monoclinic V₆O₁₃ (#12) by PBEsol => heat of formation -2.4 eV atom⁻¹ [experimental value: formation enthalpy -1062 kcal/mol (298 K)]
magnetite (Fe₃O₄) (#227) by BLYP => heat of formation -1.4 eV atom⁻¹ [experimental value: formation enthalpy -1120.9 kJ/mol, or -1.6596 eV/atom (magnetite, 298.15 K)]